First-principles data

low-cristobalite SiO2 (101) facet terminated by single silanols at 4.9/nm², surface O atom (bonded to H and Si, and to In of the adsorbate; donating an H bond to O; 0.1 Å below the adsorbate-free surface's top heavy atom) beside intact adsorbed InI3, coverage 0.61 per nm² / r2SCAN on r2SCAN+rVV10 geometries / Bader charge of O (ground state): -1.49 e / Bader charge of O (with the core hole, counting its charge): -1.06 e
bare monoclinic HfO2(-111), Br atom (bonded to O of the surface) of reacted Br2 (split into Br (on Hf) and Br (on O)), coverage 0.76 per nm² / PBEsol ΔSCF on r2SCAN+rVV10 geometries (remark: its lab check passed, but had no case like this; other products may be lower; less sure, as electrons probably drifted into a level that the hole pulls down) / core-level Br 3d5/2 binding energy (from the vacuum level of the adsorbate-free surface, calibrated to one measured line): 75.88 eV